Simulation summary

r2SCAN+rVV10 run on AlSb15Br48 (Cm), (10-1) surface finished: surface energy σ = 0.2 J/m²